pair of bare Ru(0001) and, as its reference, amorphous SiO2 with 4.1 OH/nm², initial uptake of RuO4 after the inhibitor trimethoxy(propyl)silane (100 Pa; a layer with a one-molecule gap in each cell wherever it stays), precursor at 10 Pa
functional: transition-state theory on optB88-vdW//r2SCAN+rVV10 (no better than guessing on published processes)
remark: r2SCAN+rVV10 missed its lab check on sticking probabilities; first steps on ideal surfaces, not a film's selectivity; one patch of a glass that a learned potential made; the slab has a lower form; this approach missed its lab check on selectivity; uptake on Ru(0001) may be too high
orders of magnitude by which uptake on Ru(0001) is faster than on SiO2 at 250 °C: 6.1
orders of magnitude by which uptake on Ru(0001) is faster than on SiO2 at 350 °C: 5.8